First-principles data

## Pd at the Σ5 symmetric tilt grain boundary on the (310) plane with [001] tilt axis in fcc Cu, substituting for Cu 3.3 Å from the boundary plane, one solute atom per 0.81 nm²
r²SCAN results
remark: this method missed its lab check
energy of the segregated solute minus that of the solute on a substitutional site in bulk Cu: 0.00 eV